Computed values

ScGaAl2O6 [Cm]
functional: r2SCAN+rVV10
calculated E_gap: 4.48 eV

wurtzite zinc monoxide [P6_3mc, No. 186]
functional: PBE0@PBE
calculated E_gap: 3.29 eV
experiment: band gap = 3.2 eV (300 K)

alpha-Zr [P63/mmc], -1.2% biaxial strain in the (0001) plane
functional: DFT-r2SCAN
calculated E_gap: 0.00 eV
experiment: unstrained Zr (hexagonal, P63/mmc): band gap = 0 eV (a metal, no gap)

Ge1 O4 Si1 [Cmmm, No. 65], -1.6% axial strain in the [100] direction
functional: GW (G0W0@PBE)
calculated E_gap: 5.67 eV

Bi1 Ge1 Sb1 Se4 [I-4m2, No. 119], at 6 GPa
functional: DFT-r2SCAN
calculated E_gap: 0.00 eV

Mg2 O3 Zn1 [P3m1, No. 156], under biaxial strain of -0.8% in the (0001) plane
functional: DFT (LDA)
calculated E_gap: 1.81 eV

Ge1 Se2 Sn1 [Pmc2_1, No. 26], under biaxial strain of +1% in the (001) plane
functional: rSCAN
calculated E_gap: 0.96 eV

Ba3 O9 Sn1 Ti2 [Pmm2, No. 25]
functional: DFT-HSE06
calculated E_gap: 3.35 eV

cubic perovskite barium metatitanate
functional: GW (G0W0@PBE)
calculated E_gap: 3.05 eV
experiment: band gap = 3.41 eV (thermal gap from high-temperature equilibrium conductivity (above 600 C), conductivity minimum vs PO2)

Bi3 Rb5 Sr2 [I4/mmm, No. 139]
functional: DFT-PBEsol
calculated E_gap: 0.00 eV

GaAlAsSb [P3m1]
functional: DFT-HSE06
calculated E_gap: 0.94 eV

O3 Pb1 Re1 [P6_3mc, No. 186]
functional: DFT-PBEsol
calculated E_gap: 0.00 eV

Br2 La1 Zr1, atomically thin sheet, biaxial strain ε_∥ = +2.4%
functional: DFT-PBEsol
calculated E_gap: 0.00 eV

In2GaAlAs4 [Cm]
functional: HSE06@PBE
calculated E_gap: 0.89 eV

C1 O1 Zr2 [P6_3/mmc, No. 194]
functional: TPSS
calculated E_gap: 0.00 eV

BaSr2Zr3O9 [P-3m1], on the lattice of BaSr2Ti3O9
functional: DFT-HSE06
calculated E_gap: 5.17 eV

rock-salt AgBr [Fm-3m], at 6 GPa
functional: HSE06@PBE
calculated E_gap: 1.95 eV
experiment: AgBr (Fm-3m) at ambient pressure: band gap = 2.6 eV

BaCaTi2O6 [Pmm2]
functional: DFT-PBEsol
calculated E_gap: 1.98 eV

Ge1 Se4 Sn1, atomically thin sheet, biaxial strain ε_∥ = +2.4%
functional: DFT-HSE06
calculated E_gap: 1.05 eV

Ag6 Mg1 O4 [P6_3mc, No. 186]
functional: DFT-PBEsol
calculated E_gap: 0.00 eV

scandium sesquiselenide, atomically thin sheet
functional: DFT-PBE
calculated E_gap: 1.43 eV

O8 Si3 Ti1 [Fmm2, No. 42]
functional: DFT-r2SCAN
calculated E_gap: 4.72 eV

Ag3In4 [I4/mmm]
functional: PBEsol+SOC
calculated E_gap: 0.00 eV

Al1 B3 N2 P2 [P3m1, No. 156], at 1.5 GPa
functional: GFN1-xTB (tight binding)
calculated E_gap: 0.00 eV